Simulation summary

Compound & System & Theory & Remark & Trap energy ET − EV for the +1/0 transition, with respect to the ZnO valence band [eV] & Trap energy ET − EV for the +1/-1 transition, with respect to the ZnO valence band [eV] \\
\hline
interstitial H near the interface of amorphous Al2O3 on ZnO(11-20) & 2.3 Å into ZnO from interface 1, bonded to 1 O in charge state +1 and to 2 Zn in charge state -1 & r²SCAN & one site in one model; one charge is only metastable; the same calculation in HSE06 missed its lab check & 4.04 & 2.37 \\